{"compound": "clean Mo(110)", "system": "O atom (bonded to N, and to Mo of the surface) of intact adsorbed Co(CO)3(NO), coverage 0.89 per nm²", "method": "r2SCAN ΔSCF on r2SCAN+rVV10 geometries", "remark": "its lab check passed, but had no case like this", "O 1s core-level binding energy relative to E_F (calibrated against one experimental peak) [eV]": 530.52}
{"compound": "added Ga atom in a-Ir₄₅Ta₅₅", "system": "relaxed from the largest voids, mean over sites", "method": "DFT (r2SCAN)", "remark": "a learned potential made the glass", "q_Bader(Ga) at the lowest-barrier saddle point [e]": -0.15, "Bader volume of Ga at the transition state of the easiest hop [Å3]": 13.7, "μ(Ga) at the saddle point, lowest-barrier hop [μB]": 0, "distance between Ga and the closest neighboring atom at the saddle point of the lowest-barrier jump [Å]": 2.40}
{"compound": "HfO₂", "space_group": "Pca2₁, No. 29", "system": "H–La complex (Hᵢ–La_Hf), charge -1, spin 1/2, about C1 symmetry, nucleus: La with 8 O at 2.26 to 3.02 Å and 1 H at 2.34 Å, part of the defect, 2.34 Å from the atom with the most spin", "method": "DD-PBE0 on HSE06 geometries", "remark": "this charge is never the stable one; the electron may be partly the host's own; the isotropic part lacks core polarization", "¹³⁹La isotropic hyperfine coupling constant [MHz]": -8.42, "anisotropic ¹³⁹La hyperfine coupling constant b (A∥ = a + 2b) [MHz]": 4.20}
{"compound": "Sn-substituted Pca2₁ ZrO₂, 6.25% of cation sites", "system": "clamped to the polar phase's (001) plane at +2% biaxial strain, in its own lowest orientation, one quasi-random Zr30Sn2O64 cell", "method": "DFT (LDA)", "remark": "not checked against measurements", "computed bandgap energy (counting any defect levels) [eV]": 3.60}
{"compound": "TS3 for H₂O₂ oxidation of the Ga–P bond in Ga(OH)₂(H₂O)–PH₂, a GaP cluster model, in aqueous solution", "system": "4 further explicit waters, etchant at 1 mol/L, multistep oxidation; at this point: P-O forms, Ga-P breaks, O-O breaks and H transfer", "method": "ωB97M-V/SMD//B3LYP-D4", "remark": "probably too high, as this functional overestimates saddles with a long O-O bond", "Ga-P Wiberg bond order (bond to the leaving group)": 0.21, "IAO atomic charge at the Ga centre [e]": 1.28, "q_IAO(leaving P) [e]": 0.38}
{"compound": "Ni-terminated δ-Ni₂Si(100) slab with F in a subsurface interstitial position", "system": "axes b < a < c, 1.9 F atoms/nm², most stable site up to 2.15 Å deep", "method": "rev-vdW-DF2", "vertical offset of F above the highest atoms of the clean substrate [Å]": -1.67, "shortest d(F–Si) [Å]": 1.84, "shortest d(F–Ni) [Å]": 2.12, "Bader charge on F [e]": -0.86}
{"compound": "Co", "space_group": "P6₃/mmc, No. 194", "system": "self-supporting film (orientation (0001), thickness 3.96 nm), 20 atomic layers, 300 K, current along [1-100]", "method": "RPBE on rescaled PBEsol geometries", "remark": "not checked against measurements", "ballistic conductance per unit width at E − E_F = -0.2 eV [G₀/nm]": 51.8, "ballistic conductance per unit width at E − E_F = -0.1 eV [G₀/nm]": 53.5, "ballistic conductance per unit width at E − E_F = +0.1 eV [G₀/nm]": 55.8, "ballistic conductance per unit width at E − E_F = +0.2 eV [G₀/nm]": 58.2}
{"compound": "gaseous AsCl2(hmds)⁺", "system": "doublet, cation of: (bis(trimethylsilyl)amino)dichloroarsine", "method": "ωB97X-D3(BJ)", "shortest distance from the central arsenic atom to a ligand chlorine atom [Å]": 2.135, "max. central atom-ligand distance d(As-Cl) [Å]": 2.152, "distance between As and N [Å]": 1.887, "Cl–As–Cl valence angle [degrees]": 99, "Cl-As-N bond angle (min.) [degrees]": 93, "largest chlorine–arsenic–nitrogen bond angle [degrees]": 103}
{"compound": "otherwise bare InN(11-20)", "system": "reaction H* + H* → H2(g) (recombinative desorption) at two bonded surface atoms (In-H and N-H), 1.40 nm² cell", "method": "r2SCAN+rVV10", "remark": "this method missed its lab check on barriers", "ΔE‡ [eV]": 2.10, "ΔE‡_rev (adsorbed products) [eV]": 0.81}
{"compound": "amorphous In-Ga-Zn oxide (In:Ga:Zn = 4:2:3)", "system": "O atom (neighbours In at 2.09 Å (which has 6 O), In at 2.10 Å (5 O), In at 2.22 Å (5 O); 2.62 Å from the defect) at an O vacancy holding one H (charge -1; as H on metal; the missing O was bonded to 3 In and 1 Zn; nearest metals In at 2.0 Å, In at 2.0 Å, Zn at 2.3 Å, In at 2.7 Å and Zn at 3.2 Å)", "method": "DFT (r2SCAN)", "remark": "such values missed their lab check; a learned potential made the glass; it may ionize in a larger cell; metals trap two of the electrons, and in HSE06 such forms are almost never as stable as charge +1; the sign means little, as η is near 1", "¹⁷O quadrupolar coupling constant C_Q [MHz]": 3.70, "electric-field-gradient (EFG) asymmetry η": 0.99}
{"compound": "surface reaction CH₃CO* → CH₃C* + O* over η2-CuAl(001) (Al/Cu termination, b < c < a setting)", "method": "harmonic transition-state theory on RPBE//rev-vdW-DF2", "log10 of the forward rate coefficient in s⁻¹ at 200 °C": 2.3, "log10 of the forward rate coefficient in s⁻¹ at 300 °C": 4.0, "log10 of the forward rate coefficient in s⁻¹ at 400 °C": 5.2, "log10 of the reverse rate constant in s⁻¹ at 300 °C, per site at unit coverages": 1.4}
{"compound": "protonolysis reaction MoOCl₃F(g) + HF(g) → MoOCl₂F₂(g) + HCl(g)", "method": "ωB97X-D3(BJ)", "activation entropy at 298 K and 1 bar relative to the separated reactants on the singlet surface [J/(mol K)]": -148.1, "ZPE contribution to ΔH‡ relative to the separated reactants on the singlet surface [kJ/mol]": -2.1}
{"compound": "Zn_Hf near the a-HfO₂/a-InGa₃Zn₂O₈ interface", "system": "1.3 Å into the amorphous HfO2 from interface 2, at a site bonded to 6 O", "method": "hybrid DFT (HSE06)", "remark": "one site in one model; shallow levels aren't counted", "lowest-formation-energy charge state with the Fermi level at the valence band edge of amorphous InGa₃Zn₂O₈ [e]": 2, "most stable charge state when E_F lies at the CBM of a-InGa₃Zn₂O₈ [e]": -2}
{"compound": "Ge DB backed by three Ge atoms near the Ge(001)/GeO₂ interface", "system": "1.5 Å into the Ge from interface 2, total charge 0, reaction: Ge• + NH3 → Ge-NH2 + H", "method": "r2SCAN + transition-state theory with a kT/h prefactor", "remark": "one path at one site in one model; the bonds that change differ from those named; the released atom ends up bonded, not free; not checked against measurements", "log10 of the ZPE-corrected forward rate constant in s⁻¹ at 125 °C": -1.9, "log10 of the ZPE-corrected forward rate constant in s⁻¹ at 400 °C": 4.4}
{"compound": "vitreous As₂Se₃", "system": "reaction As-Se + H2 → As-H + H-Se of one molecule with one As-Se bond, at one 2.44 Å bond picked for a low transition state, with the attacked As bonded to 3 Se, and the leaving Se to 2 As at an angle of 84° to the bond", "method": "r2SCAN+rVV10", "remark": "a learned potential made the glass; other bonds change too", "transition-state ΔZPE with respect to the free molecule and the bare glass [eV]": 0.08}
{"compound": "amorphous Ga-Zn-O with Ga:Zn = 2:1", "system": "Ga atom (bonded to 4 O; 3.10 Å from the defect) at interstitial H (charge -1; as H on metal; nearest metals Ga at 1.6 Å, Zn at 1.8 Å, Ga at 3.0 Å, Ga at 3.1 Å and Ga at 3.2 Å)", "method": "HSE06 on r2SCAN geometries", "remark": "such values missed their lab check; a learned potential made the glass; usually not the lowest form at this charge; includes a lasting rearrangement of the glass", "⁷¹Ga quadrupolar coupling constant C_Q [MHz]": -23.9}
{"compound": "rock-salt PbSe", "space_group": "Fm-3m", "system": "Gd on Pb's site, with the pure elements as reservoirs", "method": "r2SCAN+rVV10 with HSE06 band edges", "remark": "the guest's 4f shell is frozen; not checked against measurements", "midgap formation energy [eV]": -3.76, "favoured charge state with the Fermi energy at the middle of the band gap [e]": 1}
{"compound": "Si(111) terminated with one Cl per outermost Si atom", "system": "etch step (*Si)3SiCl + H(g) → (*Si)2SiHCl + *Si• (H• breaking the Si-Si back bond), 1.15 nm² cell", "method": "r2SCAN+rVV10", "remark": "not checked against measurements", "pre-reaction adsorption energy, negative for a bound state [eV]": -0.05, "ΔE from the separated reactants to the product [eV]": -0.58}
{"compound": "SiO₂/4H-SiC stack with (0001) and (000-1) interfaces (model 3)", "system": "Si atom (bonded to 4 C at 1.87 to 1.90 Å; 5.8 Å from the defect's centre; 6.4 Å into the 4H-SiC from the interface at the C face (000-1) of 4H-SiC) at interstitial H (charge +1; 4.5 Å into the 4H-SiC from the interface at the Si face (0001) of 4H-SiC) in a stack", "method": "r2SCAN ΔSCF on HSE06 geometries", "remark": "atoms' shifts narrowly missed their lab check; one small model of the interface; the frozen core made Si's shifts 12% too large in test molecules", "Si 2p binding energy minus its average over interior sites of the 4H-SiC without the defect [eV]": 0.25}
{"compound": "gaseous RuOF2", "system": "name: difluorooxoruthenium", "method": "binary-encounter-Bethe (BEB) theory on G0W0 levels//ωB97X-D3(BJ)", "remark": "not checked against measurements", "k_ion (Maxwellian electrons, k_BT = 2 eV) [m³/s]": 1e-16, "k_ion (Maxwellian electrons, k_BT = 3 eV) [m³/s]": 1e-15, "k_ion (Maxwellian electrons, k_BT = 5 eV) [m³/s]": 7.7e-15, "k_ion (Maxwellian electrons, k_BT = 10 eV) [m³/s]": 4.7e-14}
{"compound": "clean (0001) surface of hexagonal La₂O₃", "system": "Cl atom (bonded to Hf) of intact adsorbed HfCl4, coverage 0.83 per nm²", "method": "HSE06 ΔSCF on r2SCAN+rVV10 geometries", "remark": "its lab check passed, but had no case like this; a little less sure, as it converged slowly", "BE(Cl 2p3/2) relative to E_vac of the surface prior to adsorption (single-line experimental calibration) [eV]": 203.37}
{"compound": "rock salt-type GaN:Zn,Ge (12.5% Zn, 12.5% Ge, relative to all cations)", "system": "stress-free, one quasi-random Ga36Zn6Ge6N48 cell", "method": "DFT (LDA)", "remark": "the same calculation in HSE06 missed its lab check", "computed bandgap energy (counting any defect levels) [eV]": 0.04}
{"compound": "ordered Hf₀.₅Zr₀.₅O₂", "space_group": "Pc, No. 7", "system": "O–Si complex (Oᵢ–Si_Hf), polar orthorhombic phase, Hf and Zr in alternate (001) planes, charge -1, spin 1/2, about C1 symmetry, nucleus: Zr with 8 O at 2.10 to 2.39 Å, 2.14 Å from the atom with the most spin", "method": "r2SCAN on HSE06 geometries", "remark": "this charge is never the stable one; the isotropic part lacks core polarization; in a test radical the isotropic part was over 25% off the all-electron value", "axial hyperfine parameter b of ⁹¹Zr (defined by A∥ = a + 2b) [MHz]": -0.45}
{"compound": "amorphous Ga-Zn oxide (Ga:Zn = 1:1)", "system": "Zn atom (bonded to 5 O; 3.90 Å from the defect) at interstitial H (charge -1; as H on metal; nearest metals Zn at 1.7 Å, Zn at 1.8 Å, Ga at 3.0 Å, Ga at 3.1 Å and Ga at 3.1 Å)", "method": "DFT (r2SCAN)", "remark": "not checked against measurements; a learned potential made the glass; usually not the lowest form at this charge; without the cell's charged background, about 0.2 eV higher per unit of positive charge; with the core hole its sign may differ", "Zn 1s binding energy shift in the initial-state approximation, relative to the Zn mean in the pristine film [eV]": -0.20, "initial-state Zn 1s core-level shift (CLS) from the same atom's binding energy in the pristine structure [eV]": 0.03}
{"compound": "Mg/Ag(100), single adatom at a close-packed step", "method": "r2SCAN+rVV10", "remark": "this method missed its lab check on barriers", "hop barrier on the terrace at the top of the step [eV]": 0.367, "energy barrier for hops parallel to the step, at its lower edge [eV]": 0.258, "descent saddle-point energy for the hop mechanism, relative to the upper-edge adsorption site [eV]": 0.541, "excess energy of the hop-down transition state over the terrace-hop transition state [eV]": 0.294, "step-down diffusion barrier via atomic exchange, relative to the upper-edge site [eV]": 0.392, "ESB for descent by exchange (descent transition state relative to terrace transition state) [eV]": 0.145}
{"compound": "bare (110) surface of NiAl", "system": "ordered monolayer of the carboxylic acid C7H5F9O2 (R-COOH → RCOO* + ½ H2, R = 1H,1H,2H,2H-perfluorohexyl), 2.47 molecules per nm², 2 per cell", "method": "rev-vdW-DF2", "remark": "this kind of calculation missed its lab check", "film thickness from the topmost atom of the uncoated substrate to the topmost atom of the monolayer, ignoring hydrogen [Å]": 8.5}
{"compound": "vanadium-doped 2H-MoTe₂ (P63/mmc) at a doping concentration of 1.6×10²¹ cm⁻³ (12.5% of Mo sites)", "system": "bulk layered crystal, periodic array of neutral dopants, at the undoped r2SCAN+rVV10 lattice", "method": "r2SCAN on r2SCAN+rVV10 geometries", "remark": "not checked against measurements", "SOC-induced change in E_VBM − E_F (undoped host, rigid-band approximation, same hole concentration) [eV]": -0.008}
{"compound": "clean (100) surface of TiN", "system": "adsorbed product of the step InMe2* → InMe* + Me* (earlier: InMe3 dissociates at its bond to Me), coverage 0.86 per nm²", "method": "r2SCAN on r2SCAN+rVV10 geometries", "remark": "the program warned about the relaxation's electronic state; the product may have lower forms", "work function after adsorption [eV]": 3.46}
{"compound": "gaseous CoCp(NMe3)", "system": "name: (cyclopentadienyl)(trimethylamine)cobalt", "method": "ωB97M-V//ωB97X-D3(BJ)", "Co 3d character of the vertically ionized orbital [%]": 92, "C 2p character of the vertically ionized orbital [%]": 6, "rms radius of the hole orbital for vertical ionization [Å]": 1.0}
{"compound": "perovskite BaTiO₃:Pb (2 Pb_Ba per 8 f.u.)", "system": "one quasi-random cell, stress-free, space group Cm, pseudocubic axes a ≤ b ≤ c, single domain at 0 K and fixed strain", "method": "DFT (PBEsol)", "remark": "the same calculation in r2SCAN+rVV10 missed its lab check; the cell is polar, so this may be a frozen ferroelectric's response", "directionally averaged static relative permittivity ε_r": 120, "total (electronic + ionic) dielectric constant along a": 157, "static dielectric constant along b": 157, "zero-frequency relative permittivity for E ∥ c": 47.1}
{"compound": "amorphous indium gallium zinc oxide with an atomic ratio of In:Ga:Zn = 5:1:6", "system": "Ga atom (bonded to 5 O; 2.95 Å from the defect) at interstitial H (charge -1; as H on metal; nearest metals In at 1.8 Å, Ga at 2.2 Å, Zn at 2.6 Å, Zn at 2.7 Å and Ga at 2.9 Å)", "method": "HSE06 on r2SCAN geometries", "remark": "such values missed their lab check; a learned potential made the glass; usually not the lowest form at this charge", "⁷¹Ga quadrupolar coupling constant C_Q [MHz]": 14.6}
{"compound": "reaction Zr(MeCp)(CH3)* → Zr(MeCp)* + CH3* on Si-terminated ZrSi2(021) (axes c < a < b)", "method": "rev-vdW-DF2", "zirconium-carbon distance in the activated complex (bond being broken) [Å]": 3.22, "transition-state imaginary-mode wavenumber with immobile slab atoms, sign dropped [cm⁻¹]": 46, "Q_ads^TS (Bader, net) [e]": 0.26, "ΔZPE‡ (forward) [eV]": 0.01}